C$_2$HgN$_2$S$_2$ (No. 12), at 0.5 GPa; optPBE-vdW; lowest optical phonon at the zone centre (negative if imaginary) 33.97 cm⁻¹
CoPdSn4 (P4/mmm); HSE06; density of states within about 0.2 eV of the Fermi level 0.329 states/eV per atom
La$_3$Y$_3$Zn$_3$AlTl$_2$ (No. 44); vdW-DF; density of states within about 0.4 eV of the Fermi level 0.831 states/eV per atom
KRbAg2O4 (Amm2); PBEsol; formation energy -0.7 eV per atom
CoPdGe$_2$Si$_2$ (No. 166); LDA (remark: doubtful: it includes the strain energy of another functional's geometry); formation energy -0.3 eV per atom
tetrafluorosilane (SiF$_4$) (No. 217), at 6 GPa; rVV10 (remark: without LO-TO splitting); highest zone-center phonon frequency 934 cm⁻¹
Nb3Ge5As (C2); HSE06; calculated band gap 0.0 eV
Cs$_2$Na$_2$SeIBr (No. 107); r2SCAN; mean electron effective mass 0.37 electron masses